Simulation summary

ordered PbS0.125Te0.875 in No. 2, neutral tellurium-on-lead antisite (site 4 of 4), 32-atom cell | HSE06 | mean radial shift ⟨Δr⟩ of the defect's first neighbours (negative if inward): 0.069 Å | max. displacement of host atoms: 0.530 Å
Ag7 Al3 Ca2 in No. 10, neutral calcium-on-silver antisite (site 2 of 5), 24-atom cell | r2SCAN | mean radial shift ⟨Δr⟩ of the defect's first neighbours (negative if inward): 0.099 Å | max. displacement of host atoms: 0.227 Å
Ag1 In2 Sn1 Sr1 in No. 107, neutral missing strontium atom, 25-atom cell | r2SCAN | mean radial shift ⟨Δr⟩ of the defect's first neighbours (negative if inward): -0.017 Å | max. displacement of host atoms: 0.058 Å
Ca1 La1 Zn1 in No. 107, neutral lanthanum-on-calcium antisite, 27-atom cell | r2SCAN | mean radial shift ⟨Δr⟩ of the defect's first neighbours (negative if inward): 0.129 Å | max. displacement of host atoms: 0.170 Å
Ge1 Si2 Sn3 in No. 8, neutral missing tin atom (site 3 of 6), 36-atom cell | r2SCAN | mean radial shift ⟨Δr⟩ of the defect's first neighbours (negative if inward): -0.788 Å | max. displacement of host atoms: 2.720 Å
K1 Na1 O4 Zn3 in No. 8, neutral missing zinc atom (site 3 of 3), 27-atom cell | r2SCAN | mean radial shift ⟨Δr⟩ of the defect's first neighbours (negative if inward): 0.220 Å | max. displacement of host atoms: 0.360 Å
Y5HfN6 in C2/m, neutral Y vacancy (site 3 of 3), 36-atom cell | r2SCAN | mean radial shift ⟨Δr⟩ of the defect's first neighbours (negative if inward): 0.155 Å | max. displacement of host atoms: 0.182 Å
As6 Mo1 Ta1 W2 in No. 8, neutral missing tungsten atom (6-fold site), 30-atom cell | r2SCAN | mean radial shift ⟨Δr⟩ of the defect's first neighbours (negative if inward): -0.025 Å | max. displacement of host atoms: 0.134 Å
Mg2 Rh1 Sr1 in No. 160, neutral magnesium-on-rhodium antisite, 32-atom cell | r2SCAN | mean radial shift ⟨Δr⟩ of the defect's first neighbours (negative if inward): 0.114 Å | max. displacement of host atoms: 0.153 Å
Hf3 N8 Ta1 Zr3 in No. 166, neutral tantalum-on-zirconium antisite, 30-atom cell | r2SCAN | mean radial shift ⟨Δr⟩ of the defect's first neighbours (negative if inward): -0.047 Å | max. displacement of host atoms: 0.061 Å
In5 Te8 Zn1 in No. 5, neutral missing tellurium atom (site 4 of 4), 28-atom cell | r2SCAN | mean radial shift ⟨Δr⟩ of the defect's first neighbours (negative if inward): -0.611 Å | max. displacement of host atoms: 0.839 Å
Ca1 Ga4 V2 in No. 139, neutral vanadium-on-calcium antisite, 28-atom cell | r2SCAN (remark: doubtful) | mean radial shift ⟨Δr⟩ of the defect's first neighbours (negative if inward): -0.095 Å | max. displacement of host atoms: 0.095 Å
B2 Ca1 La1 Ni6 Pt2 in No. 191, neutral missing nickel atom, 36-atom cell | r2SCAN | mean radial shift ⟨Δr⟩ of the defect's first neighbours (negative if inward): 0.021 Å | max. displacement of host atoms: 0.120 Å
As1 Ba1 P1 Pd2 in No. 139, neutral missing phosphorus atom, 30-atom cell | r2SCAN | mean radial shift ⟨Δr⟩ of the defect's first neighbours (negative if inward): 0.082 Å | max. displacement of host atoms: 0.098 Å
Cr6 Ge6 Zr1 in No. 191, neutral missing germanium atom (site 1 of 3), 39-atom cell | r2SCAN | mean radial shift ⟨Δr⟩ of the defect's first neighbours (negative if inward): -0.045 Å | max. displacement of host atoms: 0.111 Å
Bi2 Hf3 Ni1 Zr3 in No. 157, neutral missing zirconium atom, 27-atom cell | r2SCAN | mean radial shift ⟨Δr⟩ of the defect's first neighbours (negative if inward): -0.023 Å | max. displacement of host atoms: 0.118 Å
barium yttrium oxide (BaY2O4) in No. 227, neutral missing barium atom, 28-atom cell | r2SCAN | mean radial shift ⟨Δr⟩ of the defect's first neighbours (negative if inward): 0.100 Å | max. displacement of host atoms: 0.128 Å
calcium nitride hydride (Ca2NH) in No. 227, neutral missing calcium atom, 32-atom cell | r2SCAN | mean radial shift ⟨Δr⟩ of the defect's first neighbours (negative if inward): 0.188 Å | max. displacement of host atoms: 0.287 Å
Ca2Pt3CuAs4 in P-4m2, neutral As vacancy (site 1 of 3), 30-atom cell | r2SCAN | mean radial shift ⟨Δr⟩ of the defect's first neighbours (negative if inward): 0.037 Å | max. displacement of host atoms: 0.180 Å
Ba2 Bi2 Se5 in No. 164, neutral missing barium atom, 36-atom cell | r2SCAN+D3(BJ) | mean radial shift ⟨Δr⟩ of the defect's first neighbours (negative if inward): 0.164 Å | max. displacement of host atoms: 0.235 Å
Cr1 O2 Sn1 in No. 166, neutral missing oxygen atom, 28-atom cell | r2SCAN | mean radial shift ⟨Δr⟩ of the defect's first neighbours (negative if inward): 0.015 Å | max. displacement of host atoms: 0.723 Å
Mg1 N4 Ta2 in No. 63, neutral missing nitrogen atom (next to 4 Ta), 42-atom cell | r2SCAN | mean radial shift ⟨Δr⟩ of the defect's first neighbours (negative if inward): 0.110 Å | max. displacement of host atoms: 0.112 Å
Cd3 Hg1 Se6 Zn2 in No. 8, neutral missing selenium atom (next to 2 Cd and 2 Zn), 36-atom cell | HSE06 | mean radial shift ⟨Δr⟩ of the defect's first neighbours (negative if inward): -0.039 Å | max. displacement of host atoms: 0.743 Å
BeAgVO4 in I-4, neutral Be-on-Ag antisite, 35-atom cell | r2SCAN | mean radial shift ⟨Δr⟩ of the defect's first neighbours (negative if inward): -0.515 Å | max. displacement of host atoms: 0.528 Å
MnPdP in P-62m, neutral Mn vacancy, 27-atom cell | PBEsol | mean radial shift ⟨Δr⟩ of the defect's first neighbours (negative if inward): -0.046 Å | max. displacement of host atoms: 0.170 Å
Sc4CN in C2/m, neutral Sc vacancy (next to 2 C and 1 N), 36-atom cell | r2SCAN | mean radial shift ⟨Δr⟩ of the defect's first neighbours (negative if inward): 0.184 Å | max. displacement of host atoms: 0.210 Å
Hf4ZrTiN6 in P3, neutral Hf vacancy (site 1 of 2), 36-atom cell | r2SCAN | mean radial shift ⟨Δr⟩ of the defect's first neighbours (negative if inward): 0.108 Å | max. displacement of host atoms: 0.135 Å
HfNiGe in F-43m, neutral Ni vacancy, 24-atom cell | r2SCAN | mean radial shift ⟨Δr⟩ of the defect's first neighbours (negative if inward): -0.064 Å | max. displacement of host atoms: 0.173 Å
Ag3 Au7 in No. 2, neutral missing gold atom (site 2 of 4), 30-atom cell | r2SCAN | mean radial shift ⟨Δr⟩ of the defect's first neighbours (negative if inward): -0.043 Å | max. displacement of host atoms: 0.073 Å
ScZrCu10 in Pmmm, neutral Cu vacancy (site 1 of 5), 24-atom cell | r2SCAN | mean radial shift ⟨Δr⟩ of the defect's first neighbours (negative if inward): -0.087 Å | max. displacement of host atoms: 0.148 Å
Ca2 Cu4 Ge3 Pt1 in No. 115, neutral missing germanium atom (4-fold site), 30-atom cell | r2SCAN | mean radial shift ⟨Δr⟩ of the defect's first neighbours (negative if inward): 0.015 Å | max. displacement of host atoms: 0.111 Å
Ba1 Bi1 O6 Pt1 in No. 149, neutral missing oxygen atom, 27-atom cell | r2SCAN | mean radial shift ⟨Δr⟩ of the defect's first neighbours (negative if inward): 0.148 Å | max. displacement of host atoms: 0.504 Å